{"formula": "hexagonal Hf2N2S", "sg": "P63/mmc, no. 194", "xc": "r²SCAN", "isochoric specific heat capacity (298 K) [J/(g K)]": 0.233}